PBEsol+DMFT gives Li substituting for Ni (next to 6 Fe, 2 Mn, 3 Ni and 1 Pt) in MnFe2PtNi2 (Pm) (25% Li) a maximum dynamically screened moment of a d shell in the paramagnetic state of 3.490 Bohr magnetons and a largest instantaneous d-shell magnetic moment of 3.659 Bohr magnetons.
PBEsol+DMFT gives FeCuO3 (R-3) (remark: not the ground state) a maximum dynamically screened moment of a d shell in the paramagnetic state of 1.996 Bohr magnetons and a largest instantaneous d-shell magnetic moment of 2.321 Bohr magnetons.
PBEsol+DMFT gives Hf4Ti15MnNb4N24 (I4mm) a maximum dynamically screened moment of a d shell in the paramagnetic state of 4.477 Bohr magnetons and a largest instantaneous d-shell magnetic moment of 4.539 Bohr magnetons.
PBEsol+DMFT predicts that a (100) film of ZrMnPt2 (about 8 Å thick, with Co for the outermost Mn) has a maximum dynamically screened moment of a d shell in the paramagnetic state of 3.730 Bohr magnetons and a largest instantaneous d-shell magnetic moment of 3.861 Bohr magnetons.
PBEsol+DMFT predicts that a substitutional Bi impurity at the Ga site (Bi_Ga) in L12 Fe3Ga (site fraction 1/8) has a maximum dynamically screened moment of a d shell in the paramagnetic state of 1.848 Bohr magnetons and a largest instantaneous d-shell magnetic moment of 2.364 Bohr magnetons.
PBEsol+DMFT predicts that the neutral Cr self-interstitial (Cr_i) in CrPd5P (P4/mmm) (cell size N_atoms = 28) has a maximum dynamically screened moment of a d shell in the paramagnetic state of 4.314 Bohr magnetons and a largest instantaneous d-shell magnetic moment of 4.405 Bohr magnetons.
PBEsol+DMFT predicts that the ScTi2Zn6(10-10) surface (P6/mmm) (6.4 Å thin film) has a maximum dynamically screened moment of a d shell in the paramagnetic state of 0.779 Bohr magnetons, a largest instantaneous d-shell magnetic moment of 1.918 Bohr magnetons and a quasiparticle mass enhancement 1/Z of 1.363.
PBEsol+DMFT predicts that the FeIr3Ga2(101) surface (P4/mmm) (11.4 Å thin film) has a maximum dynamically screened moment of a d shell in the paramagnetic state of 2.824 Bohr magnetons and a largest instantaneous d-shell magnetic moment of 2.989 Bohr magnetons.